compound & symmetry & system & method & remark & γ$_{surf}$ [J m⁻²] \\
\hline
Ta$_{4}$GeC$_{3}$ & #194 & (10-12) facet & DFT (PBEsol) & - & 2.35 \\
CeThO$_{4}$ & #164 & (0001) facet & r2SCAN+rVV10 & - & 0.61 \\
B$_{5}$As$_{3}$S$_{3}$ & #33 & (110) facet & r2SCAN+rVV10 & may be polar & 1.09 \\
Ag$_{2}$HgGeTe$_{4}$ & #82 & (001) facet & r2SCAN+rVV10 & may be polar & 0.40 \\